First-principles data

Q: What does scalar-relativistic r2SCAN give for a neutral Te atom interacting with a neutral Tl atom in vacuum (lowest electronic state found, head-on collision, vs. center-of-mass energy) (remark: not checked against measurements; lacks spin-orbit coupling, which matters here)?
A: The internuclear separation at closest approach for E = 1 eV is 2.080 Å, the internuclear separation at closest approach for E = 3 eV is 1.988 Å, the internuclear separation at closest approach for E = 10 eV is 1.803 Å, the internuclear separation at closest approach for E = 30 eV is 1.573 Å and the internuclear separation at closest approach for E = 100 eV is 1.292 Å.

Q: What does scalar-relativistic CCSD(T) give for an isolated pair of neutral Pd and Os atoms (lowest electronic state found, head-on collision, by centre-of-mass energy) (remark: not checked against measurements; lacks spin-orbit coupling, which matters here; less sure, as one determinant describes the pair poorly)?
A: The internuclear separation at closest approach for E = 1 eV is 1.910 Å, the internuclear separation at closest approach for E = 3 eV is 1.824 Å and the internuclear separation at closest approach for E = 10 eV is 1.648 Å.

Task: estimate the scalar-relativistic CCSD(T) result for a neutral Sc atom interacting with a neutral As atom in vacuum (lowest electronic state found, head-on collision, vs. center-of-mass energy) (remark: not checked against measurements).
Answer: internuclear separation at closest approach for E = 1 eV 1.842 Å, internuclear separation at closest approach for E = 3 eV 1.747 Å, internuclear separation at closest approach for E = 10 eV 1.553 Å, internuclear separation at closest approach for E = 100 eV 1.026 Å, internuclear separation at closest approach for E = 300 eV 0.770 Å and internuclear separation at closest approach for E = 1000 eV 0.533 Å

Q: What does scalar-relativistic Hartree-Fock give for an isolated pair of neutral Ti and Bi atoms (lowest electronic state found, head-on collision, by centre-of-mass energy) (remark: not checked against measurements; lacks spin-orbit coupling, which matters here)?
A: The internuclear separation at closest approach for E = 3 eV is 2.168 Å, the internuclear separation at closest approach for E = 10 eV is 1.831 Å, the internuclear separation at closest approach for E = 30 eV is 1.524 Å and the internuclear separation at closest approach for E = 100 eV is 1.194 Å.

Task: estimate the scalar-relativistic PBE0 result for a neutral La atom interacting with a neutral Os atom in vacuum (lowest electronic state found, head-on collision, vs. center-of-mass energy) (remark: not checked against measurements; lacks spin-orbit coupling, which matters here).
Answer: internuclear separation at closest approach for E = 1 eV 1.736 Å, internuclear separation at closest approach for E = 3 eV 1.696 Å, internuclear separation at closest approach for E = 10 eV 1.601 Å, internuclear separation at closest approach for E = 30 eV 1.449 Å, internuclear separation at closest approach for E = 100 eV 1.230 Å and internuclear separation at closest approach for E = 300 eV 1.009 Å

Q: What does scalar-relativistic PBE0 give for a neutral Rh atom interacting with a neutral Pd atom in vacuum (lowest electronic state found, head-on collision, vs. center-of-mass energy) (remark: not checked against measurements)?
A: The internuclear separation at closest approach for E = 1000 eV is 0.695 Å and the internuclear separation at closest approach for E = 3000 eV is 0.4978 Å.

Task: estimate the scalar-relativistic PBE0 result for a neutral Ti atom interacting with a neutral Ni atom in vacuum (lowest electronic state found, head-on collision, vs. center-of-mass energy) (remark: not checked against measurements).
Answer: internuclear separation at closest approach for E = 1000 eV 0.512 Å and internuclear separation at closest approach for E = 3000 eV 0.3491 Å

Task: estimate the scalar-relativistic MP2 result for a neutral Cr atom interacting with a neutral I atom in vacuum (lowest electronic state found, head-on collision, vs. center-of-mass energy) (remark: not checked against measurements).
Answer: internuclear separation at closest approach for E = 1 eV 1.914 Å, internuclear separation at closest approach for E = 3 eV 1.831 Å, internuclear separation at closest approach for E = 10 eV 1.654 Å, internuclear separation at closest approach for E = 30 eV 1.420 Å, internuclear separation at closest approach for E = 100 eV 1.130 Å and internuclear separation at closest approach for E = 300 eV 0.870 Å

Q: What does scalar-relativistic Hartree-Fock give for a neutral As atom interacting with a neutral Sn atom in vacuum (lowest electronic state found, head-on collision, vs. center-of-mass energy) (remark: not checked against measurements)?
A: The internuclear separation at closest approach for E = 1 eV is 2.052 Å, the internuclear separation at closest approach for E = 3 eV is 1.920 Å, the internuclear separation at closest approach for E = 10 eV is 1.679 Å, the internuclear separation at closest approach for E = 30 eV is 1.426 Å, the internuclear separation at closest approach for E = 100 eV is 1.139 Å and the internuclear separation at closest approach for E = 300 eV is 0.903 Å.

Task: estimate the scalar-relativistic r2SCAN result for a neutral Se atom interacting with a neutral Sn atom in vacuum (lowest electronic state found, head-on collision, vs. center-of-mass energy) (remark: not checked against measurements).
Answer: internuclear separation at closest approach for E = 1 eV 1.808 Å, internuclear separation at closest approach for E = 3 eV 1.750 Å, internuclear separation at closest approach for E = 10 eV 1.615 Å, internuclear separation at closest approach for E = 30 eV 1.414 Å, internuclear separation at closest approach for E = 100 eV 1.144 Å and internuclear separation at closest approach for E = 300 eV 0.907 Å

Q: What does scalar-relativistic PBE0 give for a neutral Y atom interacting with a neutral Pb atom in vacuum (lowest electronic state found, head-on collision, vs. center-of-mass energy) (remark: not checked against measurements; lacks spin-orbit coupling, which matters here)?
A: The internuclear separation at closest approach for E = 1 eV is 2.213 Å, the internuclear separation at closest approach for E = 3 eV is 2.078 Å, the internuclear separation at closest approach for E = 10 eV is 1.845 Å, the internuclear separation at closest approach for E = 30 eV is 1.577 Å and the internuclear separation at closest approach for E = 100 eV is 1.260 Å.

Task: estimate the scalar-relativistic Hartree-Fock result for a neutral C atom interacting with a neutral Na atom in vacuum (lowest electronic state found, head-on collision, vs. center-of-mass energy) (remark: not checked against measurements).
Answer: internuclear separation at closest approach for E = 1 eV 1.653 Å, internuclear separation at closest approach for E = 3 eV 1.518 Å, internuclear separation at closest approach for E = 10 eV 1.232 Å, internuclear separation at closest approach for E = 30 eV 0.888 Å, internuclear separation at closest approach for E = 100 eV 0.622 Å and internuclear separation at closest approach for E = 300 eV 0.4355 Å

Task: estimate the scalar-relativistic Hartree-Fock result for an isolated pair of neutral I and Cs atoms (lowest electronic state found, head-on collision, by centre-of-mass energy) (remark: not checked against measurements).
Answer: internuclear separation at closest approach for E = 1000 eV 0.758 Å and internuclear separation at closest approach for E = 3000 eV 0.540 Å

Task: estimate the scalar-relativistic ωB97M-V result for a neutral Ti atom interacting with a neutral Re atom in vacuum (lowest electronic state found, head-on collision, vs. center-of-mass energy) (remark: not checked against measurements).
Answer: internuclear separation at closest approach for E = 300 eV 0.839 Å, internuclear separation at closest approach for E = 1000 eV 0.625 Å and internuclear separation at closest approach for E = 3000 eV 0.4474 Å

Task: estimate the scalar-relativistic ωB97M-V result for an isolated pair of neutral Ca and In atoms (lowest electronic state found, head-on collision, by centre-of-mass energy) (remark: not checked against measurements).
Answer: internuclear separation at closest approach for E = 1000 eV 0.600 Å and internuclear separation at closest approach for E = 3000 eV 0.4082 Å

Q: What does scalar-relativistic MP2 give for an isolated pair of neutral Y and Hf atoms (lowest electronic state found, head-on collision, by centre-of-mass energy) (remark: not checked against measurements; lacks spin-orbit coupling, which matters here; far from CCSD(T), as second order isn't enough)?
A: The internuclear separation at closest approach for E = 10 eV is 1.664 Å.

Q: What does scalar-relativistic r2SCAN give for a neutral Ca atom interacting with a neutral Kr atom in vacuum (lowest electronic state found, head-on collision, vs. center-of-mass energy) (remark: not checked against measurements)?
A: The internuclear separation at closest approach for E = 1000 eV is 0.545 Å and the internuclear separation at closest approach for E = 3000 eV is 0.3756 Å.

Task: estimate the scalar-relativistic LDA result for an isolated pair of neutral Rh and I atoms (lowest electronic state found, head-on collision, by centre-of-mass energy) (remark: not checked against measurements).
Answer: internuclear separation at closest approach for E = 1000 eV 0.716 Å and internuclear separation at closest approach for E = 3000 eV 0.517 Å

Q: What does scalar-relativistic r2SCAN give for an isolated pair of neutral La and Au atoms (lowest electronic state found, head-on collision, by centre-of-mass energy) (remark: not checked against measurements; r2SCAN's free La atom has a configuration that isn't the lowest in CCSD(T))?
A: The internuclear separation at closest approach for E = 1 eV is 1.992 Å, the internuclear separation at closest approach for E = 3 eV is 1.909 Å, the internuclear separation at closest approach for E = 10 eV is 1.738 Å, the internuclear separation at closest approach for E = 30 eV is 1.524 Å and the internuclear separation at closest approach for E = 100 eV is 1.263 Å.

Q: What does scalar-relativistic PBE0 give for a neutral K atom interacting with a neutral Ti atom in vacuum (lowest electronic state found, head-on collision, vs. center-of-mass energy) (remark: not checked against measurements)?
A: The internuclear separation at closest approach for E = 1 eV is 2.166 Å, the internuclear separation at closest approach for E = 3 eV is 1.871 Å, the internuclear separation at closest approach for E = 10 eV is 1.557 Å, the internuclear separation at closest approach for E = 30 eV is 1.269 Å, the internuclear separation at closest approach for E = 100 eV is 0.952 Å and the internuclear separation at closest approach for E = 300 eV is 0.715 Å.

Task: estimate the scalar-relativistic r2SCAN result for an isolated pair of neutral Ti and Sr atoms (lowest electronic state found, head-on collision, by centre-of-mass energy) (remark: not checked against measurements).
Answer: internuclear separation at closest approach for E = 1000 eV 0.566 Å and internuclear separation at closest approach for E = 3000 eV 0.3891 Å

Task: estimate the scalar-relativistic LDA result for a neutral N atom interacting with a neutral Co atom in vacuum (lowest electronic state found, head-on collision, vs. center-of-mass energy) (remark: not checked against measurements).
Answer: internuclear separation at closest approach for E = 1000 eV 0.3591 Å and internuclear separation at closest approach for E = 3000 eV 0.2233 Å

Q: What does scalar-relativistic CCSD(T) give for an isolated pair of neutral Rb and Au atoms (lowest electronic state found, head-on collision, by centre-of-mass energy) (remark: not checked against measurements)?
A: The internuclear separation at closest approach for E = 1 eV is 2.076 Å, the internuclear separation at closest approach for E = 3 eV is 1.954 Å, the internuclear separation at closest approach for E = 10 eV is 1.730 Å, the internuclear separation at closest approach for E = 30 eV is 1.481 Å, the internuclear separation at closest approach for E = 100 eV is 1.201 Å and the internuclear separation at closest approach for E = 300 eV is 0.959 Å.

Q: What does scalar-relativistic CCSD(T) give for a neutral Ca atom interacting with a neutral Os atom in vacuum (lowest electronic state found, head-on collision, vs. center-of-mass energy) (remark: not checked against measurements)?
A: The internuclear separation at closest approach for E = 300 eV is 0.846 Å.